DFT results

When HCl adsorbed on bare zinc-blende ZnS(110) (coverage 0.82 per nm², intact) is calculated with r²SCAN+rVV10, the length of the shortest adsorbate-to-surface Cl-Zn bond is 2.55 Å, the minimum H-bond length, adsorbate Cl-H···S (H···acceptor distance) is 2.05 Å and the largest-magnitude change in Cl-H bond length on adsorption (signed) is 0.073 Å. When TaCl5 adsorbed on bare amorphous InGaZnO4 (coverage 0.86 per nm², intact) is calculated with r²SCAN+rVV10 (remark: partly dissociated, with a bond stretched by over 18%; one small patch, and a learned potential made the glass; a bond of the surface opens), the length of the shortest adsorbate-to-surface Cl-Zn bond is 2.31 Å, the length of the shortest adsorbate-to-surface Cl-Ga bond is 2.21 Å, the length of the shortest adsorbate-to-surface Ta-O bond is 1.83 Å and the largest-magnitude change in Ta-Cl bond length on adsorption (signed) is 0.443 Å.